Within TM, Al2SSe2 [Cm] is found to have a hole conductivity effective mass (directional harmonic mean) of 0.841 m_0.
Within PBEsol, calcium zirconium lead oxide (Ca4Zr3PbO12) [Im-3m] (remark: doubtful) is found to have a hole conductivity effective mass (directional harmonic mean) of 1.266 m_0.
BaAu2GeTe4 [I222] was studied in mTASK, where its hole conductivity effective mass (directional harmonic mean) equals 0.553 m_0.
ZnIr2Te4 [Fd-3m] was studied in r2SCAN (remark: doubtful: two programs disagree under PBEsol), where its hole conductivity effective mass (directional harmonic mean) equals 2.034 m_0.